{"formula": "Mn₆Ga₂C", "sg": "Fm-3m, #225", "xc": "PET-OMat-S (machine-learned potential)", "K_0 [GPa]": 94}